First-principles data

r2SCAN ΔSCF on r2SCAN+rVV10 geometries gives a surface Al atom (bonded to 5 O, and to N of the adsorbate; 0.2 Å below the adsorbate-free surface's top heavy atom) beside intact adsorbed pyridine on bare α-Al2O3(1-102) (coverage 0.82 per nm²) a core-level Al 2p3/2 binding-energy shift (relative to the substrate's own line) of -0.10 eV, an initial-state part of the Al 2p3/2 shift (relative to the substrate's own line) of -0.18 eV and a final-state (screening) part of the Al 2p3/2 shift (relative to the substrate's own line) of 0.08 eV.